Compound & Symmetry & Method & Remark & Result \\
\hline
GdGaO2 & R-3m & r²SCAN & the magnetic order is undecided & magnetization M 0.00 μB/atom \\
orthorhombic K$_{3}$CoO$_{2}$ & Pnma, #62 & r²SCAN & - & D$_{calc}$ 2.71 g/cm^3; cohesion energy 3.37 eV per atom \\
ScVAsSe2 & C2/m & r2SCAN+rVV10 & - & D$_{calc}$ 5.14 g/cm^3; energy above the lowest-energy combination of other phases 158 meV atom⁻¹; cohesion energy 4.71 eV per atom; DOS at E$_{F}$ 0.06 per eV per atom \\
calciborite (CaB2O4) & Pccn & HSE & - & calculated smallest direct band-gap energy E$_{g}$,dir 7.93 eV \\